Computed values

Task: estimate the r2SCAN meta-GGA result for As2 Ga1 In1 Sr1 (P6<sub>3</sub>mc, hexagonal).
Answer: density ρ 5.29 g/cm³, energy above the convex hull of competing phases 23 meV/atom and cohesive energy of the solid 3.33 eV per atom

Q: What does Boltzmann equation in PET-MAD, on a structure that the potential relaxed and DFT didn't give for magnesium oxide (P6<sub>3</sub>/mmc, hexagonal) (temperature: 300)?
A: The average κ<sub>L</sub> at 300 K (MLIP, BTE) is 85.03 W/m·K, the κ<sub>ph</sub> at 300 K along the most thermally conductive direction, from the BTE using a machine learning potential (MLP) is 133.91 W/m·K, the lowest directional lattice thermal conductivity at 300 K from the Boltzmann transport equation with a machine-learning interatomic potential is 60.59 W/m·K, the max/min LTC anisotropy at 300 K (MLIP-BTE) is 2.21, the average isotopically pure lattice thermal conductivity at 300 K (BTE, machine-learning potential) is 91.80 W/m·K and the avg. phonon linewidth/frequency (300 K, BTE, ML potential) is 0.70 %.
In experiments on MgO (cubic, Fm-3m), the thermal conductivity is 36 W/(m K).

Q: What does r²SCAN, with independent particles give for Al3 Hf2 Ir1 (Ama2, orthorhombic)?
A: The film k at 193 nm is 2.26, the film RI at 193 nm is 2.12 and the film thickness required to reach an optical density of 3 at 193 nm is 46 nm.

Task: estimate the HSE06 hybrid DFT result for Be8 Li1 Lu1 Pt2 (R3m, rhombohedral).
Answer: calculated bandgap 0.81 eV

Task: estimate the r2SCAN meta-GGA result for the (111) surface of Y3ZrO (Pm-3m).
Answer: work function φ 3.65 eV

Q: What does r2SCAN meta-GGA give for As3 Ga1 O12 Ti1 Tl2 (P2<sub>1</sub>3, cubic)?
A: The energy above the convex hull of competing phases is 2 meV/atom and the cohesive energy of the solid is 4.55 eV per atom.

Q: What does Boltzmann equation in the hybrid HSE06 give for Co3 Cr1 O6 (R3, rhombohedral) (temperature: 300) (remark: without scattering by spins)?
A: The directionally averaged HSE06 κ<sub>L</sub> at 300 K is 73.4 W/m·K, the lowest principal lattice thermal conductivity (LTC) at 300 K from an HSE06 phonon BTE calculation is 69.81 W/m·K and the highest-to-lowest directional ratio of lattice thermal conductivity κ<sub>l</sub> at 300 K obtained by solving the BTE with HSE06 is 1.15.

Q: What does r2SCAN meta-GGA give for ZrNbReSiO10 (P42)?
A: The average volume per atom is 13.2 Å3/atom.

Task: estimate the DFT (PBEsol) result for Sn3Ge (Pmn21).
Answer: calculated bandgap 0.00 eV

Task: estimate the r2SCAN meta-GGA result for O8 Si3 Th1 (C2/m, monoclinic).
Answer: density ρ 5.44 g/cm³, energy above the convex hull of competing phases 146 meV/atom and cohesive energy of the solid 6.73 eV per atom

Q: What does r²SCAN+U give for Cu2 O8 Pd3 (C2/m, monoclinic)?
A: The formation enthalpy is -0.60 eV per atom.

Task: estimate the r2SCAN meta-GGA result for Be4 O7 W1 (F-43m, cubic).
Answer: shear modulus 119 GPa and Young's modulus E 300 GPa